Calculated properties

ωB97M-V//r²SCAN+rVV10 gives GaCl3 on 2×1-reconstructed Si0.5Ge0.5(100) with both atoms of each dimer capped by one H (coverage 0.82 per nm², reacted: its Ga on 1 Ge, 1 of its Cl on 1 Si, inserted into a surface bond, and in the surface 1 Ge-Si bond opened) (remark: not checked against measurements; one random arrangement of the alloy; counts from the monomer, though the vapour can be largely dimers; other products may be lower) an energy change on reactive adsorption of the gas-phase molecule (negative if exothermic) of -0.98 eV.

ωB97M-V//r²SCAN+rVV10 gives SiH2(NHtBu)2 adsorbed on bare monoclinic HfO2(-111) (coverage 0.76 per nm², reacted: split into SiC4H12N (on Hf and O) and C4H10N (on Hf), 1 Si-N bond opened) (remark: not checked against measurements; other products may be lower) an energy change on reactive adsorption of the gas-phase molecule (negative if exothermic) of -2.85 eV.

vdW-DF2 predicts that HBr adsorbed on bare θ-TaN(0001), ending in Ta (coverage 1.12 per nm², reacted: split into Br (on Ta) and H (on Ta), 1 Br-H bond opened) (remark: the same calculation in r2SCAN+rVV10 missed its lab check; the surface is metastable, as it has a lower form; other products may be lower) has an energy change on reactive adsorption of the gas-phase molecule (negative if exothermic) of -3.69 eV.

rev-vdW-DF2//r²SCAN+rVV10 gives SiH2 adsorbed on fluorinated α-Al2O3(0001), with 15.3 bridging F per nm² (coverage 0.73 per nm², reacted: SiH2F (with F from the surface, on Al)) (remark: not checked against measurements; other products may be lower) an energy change on reactive adsorption of the gas-phase molecule (negative if exothermic) of -0.50 eV.

rev-vdW-DF2 predicts that XeF2 adsorbate on TiN(111) capped with a saturated NH layer in place of the next N layer (coverage 1.08 per nm², reacted: split into Xe (unbound) and 2 × F (on Ti), 2 Xe-F bonds opened) (remark: not checked against measurements; an idealized termination) has an energy change on reactive adsorption of the gas-phase molecule (negative if exothermic) of -5.24 eV.

RPBE-D3//r²SCAN+rVV10 gives Hf(OEt)4 adsorbed on dried amorphous SiO2, with strained, exposed Si and 1.4 free OH per nm² (coverage 0.34 per nm², reacted: split into HfC6H15O3 (on O and Si) and C2H5O (on Si), 1 Hf-O bond opened) (remark: the same calculation in r2SCAN+rVV10 missed its lab check; one small patch, and a learned potential made the glass; counts from the monomer, though the vapour can be largely dimers; the surface is metastable, as it has a lower form; other products may be lower) an energy change on reactive adsorption of the gas-phase molecule (negative if exothermic) of -4.79 eV.

rev-vdW-DF2 predicts that WF6 adsorbed on the bare (0001) facet of Ti (coverage 0.84 per nm², reacted: split into WF2 (on Ti) and 4 × F (on Ti), 4 W-F bonds opened) (remark: the same calculation in r2SCAN+rVV10 missed its lab check; the program warned about an electronic state; other products may be lower) has an energy change on reactive adsorption of the gas-phase molecule (negative if exothermic) of -10.42 eV.

r²SCAN+rVV10 gives EtSH adsorbed on bare β-Mo2N(001) (coverage 0.69 per nm², reacted: split into C2H5S (on Mo) and H (on Mo), 1 S-H bond opened) (remark: this method missed its lab check; the surface is metastable, as it has a lower form; other products may be lower) an energy change on reactive adsorption of the gas-phase molecule (negative if exothermic) of -2.96 eV.

r²SCAN+rVV10 gives the N adatom on Ru(0001) with 1 ML of fcc-site H (coverage 0.99 per nm², reacted: NH (with H from the surface, on Ru)) (remark: not checked against measurements; other products may be lower) an energy change on reactive adsorption of the gas-phase molecule (negative if exothermic) of -5.39 eV.

rev-vdW-DF2 predicts that RuO4 adsorbed on bare C54-TiSi2(001) (coverage 0.64 per nm², reacted: split into RuO3 (on Si and Ti) and O (on Si and Ti), 1 Ru-O bond opened) (remark: not checked against measurements; the thin slab distorts; the surface is metastable, as it has a lower form; other products may be lower) has an energy change on reactive adsorption of the gas-phase molecule (negative if exothermic) of -9.96 eV.

rev-vdW-DF2//r²SCAN+rVV10 predicts that HCOOH/Si(100)-(2×1) with NH2 and H on opposite ends of each dimer and every NH2 on the same side of the row (coverage 0.85 per nm², reacted: 1 of its O on 1 Si, its C on 1 Si, inserted into a surface bond, and in the surface 1 Si-Si bond opened) (remark: not checked against measurements; other products may be lower) has an energy change on reactive adsorption of the gas-phase molecule (negative if exothermic) of -0.84 eV.

HSE06-D3//r²SCAN+rVV10 gives HBr adsorbed on amorphous Si2N2O with 1.7 NH2, 3.4 OH and 3.4 NH per nm² (coverage 0.85 per nm², reacted: split into Br (unbound) and H (on N), 1 Br-H bond opened) (remark: not checked against measurements; one small patch, and a learned potential made the glass; the surface is metastable, as it has a lower form; other products may be lower) an energy change on reactive adsorption of the gas-phase molecule (negative if exothermic) of -1.26 eV.